Computed values

When the band of the bend of H bonded to two Si (one mode per cell) at the reacting site after the step SiH3* → SiH* + H2(g) (at two bonded surface atoms (Si-SiH3 and Si-H)) on otherwise H-covered Si(110) (1.3 nm² cell) is calculated with rev-vdW-DF2 (remark: the product may have lower forms), the harmonic wavenumber is 650 cm-1.
When the band of the antisymmetric Zr-Cl stretch of Cl bonded to Zr (one mode per cell) at the reacting site after the step Hf-O-H* + ZrCl4 → Hf-O-ZrCl3* + HCl (earlier: HfCl4 binds at O-H and loses Cl as HCl, then H2O replaces the grafted group's Cl with OH, releasing HCl (three times)) on α-cristobalite SiO2(101) surface with 4.9 single silanol groups per nm² (1.6 nm² cell) is calculated with rev-vdW-DF2 (remark: such values missed their lab check in r2SCAN+rVV10; the product may have lower forms), the harmonic wavenumber is 401 cm-1.